DFT results

HSE06 run on GaAl4N2P3 [I-4m2, tetragonal], +0.5% uniaxial strain along [001] finished: mean transverse strain = -0.159 %
r2SCAN+rVV10 run on NbW3Se5Te3 [P3m1, trigonal], -1.5% uniaxial strain along [0001] finished: mean transverse strain = 0.100 %